| compound | space group | system | method | vacuum work function [eV] |
|---|---|---|---|---|
| AlPtCa(100) surface | Pnma | 7.1-Å-thick slab | r2SCAN+D3(BJ)-ATM+SOC | 4.2 |
| Ti2AgAl3 | Cmmm | (010) surface, 6.2 Å film | GGA-PBEsol | 4.3 |
| LaNiAgSi2 | P4/nmm | (100) surface, 8.3 Å film | r²SCAN | 3.9 |
| Sn2IrRhBa(100) surface | P4/nmm | 9.2-Å-thick slab | r2SCAN+SOC | 3.6 |
| InPt2Gd | - | (10-10) film, ~8 Å thick, outermost Gd replaced by Y | HSE | 3.9 |
| InCuCa(10-10) surface | P-62m | 12.7-Å-thick slab | GGA-PBEsol | 2.9 |
| LaRhPdIn2 | P4/nmm | (100) surface, 6.8 Å film | GGA-PBEsol | 3.7 |
| SnNiSc | - | (100) film, approximately 10 Å thick | HSE | 4.3 |
| HfNiAs2(100) surface | P4/nmm | 5.7-Å-thick slab | r²SCAN | 4.6 |
| Zn4AuCa5(110) surface | P4/mmm | 5.1-Å-thick slab | r2SCAN+D3(BJ)-ATM | 2.8 |
| Bi2InPd6(10-10) surface | P-62m | 13.0-Å-thick slab | r²SCAN | 4.3 |
| Ti2Se(100) surface | C2/m | 6.9-Å-thick slab | HSE | 4.0 |
| InZn2Sb2(10-11) surface | P-3m1 | 13.4-Å-thick slab | HSE | 4.4 |
| Co2PtAl3 | P4/mmm | (101) surface, 10.7 Å film | optB86b-vdW | 4.2 |
| Ga2Ir2LaSr(11-20) surface | P-3m1 | 6.4-Å-thick slab | HSE | 3.3 |
| Fe4Ge | - | (110) film, ~9 Å thick, outermost Fe replaced by Co | GGA-PBEsol | 4.6 |